RhSiTe (100) in P21/c, Te-terminated, with Rh beneath, from the bulk band edges by r²SCAN -> ionization potential 5.23 eV
Sr2CoB2O6 (20-1) in C2/m, O-terminated, with B beneath, from the bulk band edges by r2SCAN+U -> ionization potential 6.54 eV
HoNa3Cl6 (10-1) in P21/c, Cl-terminated, with Cl beneath, from the bulk band edges by r2SCAN+rVV10 (remark: 4f levels left out) -> ionization potential 8.25 eV
Ta2NiMg2O8 (100) in C2/c, Mg-terminated, with O beneath, from the bulk band edges by r2SCAN+U -> ionization potential 5.86 eV
rubidium copper trichloride (110) in C2/c, RbCl-terminated, with Rb beneath, from the bulk band edges by HSE06 -> ionization potential 6.73 eV
MoW3S8 (0001) in P-6m2, S-terminated, with W, S, S, W, S, S and Mo beneath, from the bulk band edges by HSE06 -> ionization potential 5.50 eV
Ca3C3Cl2 in Cmcm, (100) surface, ending in Ca3C3Cl2 over Ca3C3Cl2, from the bulk band edges by HSE06 -> ionization potential 4.20 eV
BaGe4O9 in P321, (10-11) surface, ending in half a plane of O over Ge2O3, from the bulk band edges by r²SCAN -> ionization potential 7.80 eV
HgP2 (0001) in P63/mmc, Hg-terminated, with P beneath, from the bulk band edges by HSE06 -> ionization potential 4.52 eV
CaB2C2 (103) in I4/mcm, BC-terminated, with Ca beneath, from the bulk band edges by r²SCAN -> ionization potential 3.79 eV
Cs2Nb3O5Cl7 in C2/c, (100) surface, ending in Cs over 3 Cl, from the bulk band edges by r2SCAN+rVV10 -> ionization potential 6.77 eV
MoWO6 (100) in Amm2, terminated by a half-occupied layer of O, with MoO2 beneath, from the bulk band edges by r²SCAN -> ionization potential 7.77 eV
Ag2CdSnSeS3 in Cm, (11-2) surface, ending in Ag over S, from the bulk band edges by r2SCAN+rVV10 -> ionization potential 5.75 eV
C16H14FeN6S4 (011) in P-1, S-terminated, with C, H, HS, H, N, C, C2H, H, N and C4H beneath, from the bulk band edges by r2SCAN+rVV10 -> ionization potential 4.47 eV
aluminium trichloride (010) in C2/m, terminated by 2 Cl, with Al beneath, from the bulk band edges by r2SCAN+rVV10 -> ionization potential 9.30 eV
Bi14Mo5O36 in C2, (100) surface, ending in O over Bi, O and MoO2, from the bulk band edges by HSE06 -> ionization potential 7.11 eV
cubic calcium titanium trioxide (210) in Pm-3m, CaO-terminated, with TiO2 beneath, from the bulk band edges by r²SCAN -> ionization potential 4.96 eV
AlAg2BS4 (101) in I-4, Ag-terminated, with S beneath, from the bulk band edges by r²SCAN -> ionization potential 5.69 eV
SnGeO4 (100) in Cmmm, O-terminated, with SnGeO2 beneath, from the bulk band edges by r²SCAN -> ionization potential 8.66 eV
AgSr4F10 (01-18) in R-3m, F-terminated, with Sr beneath, from the bulk band edges by r²SCAN -> ionization potential 5.85 eV
rubidium magnesium trichloride (10-12) in P63/mmc, terminated by a half-occupied layer of Cl, with Mg beneath, from the bulk band edges by r2SCAN+rVV10 -> ionization potential 7.77 eV
Ag4Bi2O5 in Pnna, (100) surface, ending in O over Ag, from the bulk band edges by HSE06 -> ionization potential 6.87 eV
CdHgTe2 (10-10) in P3m1, terminated by a half-occupied layer of HgTe, with CdTe beneath, from the bulk band edges by r2SCAN+rVV10 -> ionization potential 5.19 eV
Ga2HgSe2 (0001) in R-3m, Se-terminated, with Ga beneath, from the bulk band edges by HSE06 -> ionization potential 5.58 eV
AgAlSeS in I212121, (011) surface, ending in Ag over Se, from the bulk band edges by r²SCAN -> ionization potential 5.89 eV
yttrium cyanamide (11-20) in R-3c, CN4-terminated, with 2 C beneath, from the bulk band edges by r²SCAN -> ionization potential 7.01 eV
CdZn3Se4 in P-43m, (100) surface, ending in half a plane of Zn over 2 Se, from the bulk band edges by r²SCAN -> ionization potential 5.67 eV
beryllium polyphosphate (110) in C2221, O-terminated, with O, P, O and BePO beneath, from the bulk band edges by HSE06 -> ionization potential 11.71 eV
PtBa3S2 (001) in Immm, terminated by a half-occupied layer of BaPt, with BaS beneath, from the bulk band edges by HSE06 -> ionization potential 4.39 eV
rossite (CaV2O6·4H2O), (001) face, H-terminated, with H and O beneath, from the bulk band edges by HSE06 -> ionization potential 9.46 eV
C12H22CaO14 in C2, (101) surface, ending in H (out of HO2) over O, H, 2 H, 2 O (out of HO2) and H, from the bulk band edges by HSE06 -> ionization potential 7.67 eV
Mo6ZrRb8O24 (010) in C2/m, terminated by 2 O, with Rb2O2 beneath, from the bulk band edges by r²SCAN -> ionization potential 7.22 eV